Formula; Space group; System; Method; Result
Li3Ag; Fm-3m; (100) surface, slab: large; r2SCAN; "r²SCAN adsorption energy of H -0.73 eV; r²SCAN adsorption energy of S -3.38 eV; E_ads(H) − E_ads(S) (r2SCAN) 2.66 eV"
tetragonal GdPd2Si2(112); #139; -; r2SCAN; "r²SCAN adsorption energy of H -0.44 eV; CO adsorption energy using the regularized-restored SCAN (r²SCAN) functional -1.134 eV; E_ads(H) − E_ads(CO) (r²SCAN) 0.69 eV"